DFT results

DFT (PBEsol) predicts that N₃Sc₂Zr (space group Immm, No. 71) has a DOS near EF (about ±0.4 eV) of 0.182 states/eV per atom, a direction-averaged ωp of 5.655 eV, a ρ × λ (directional average) of 13.33 10⁻¹⁶ Ω m² and an E_mix (ref. ZrN and ScN, both Fm3̄m) of -50.54 meV/atom.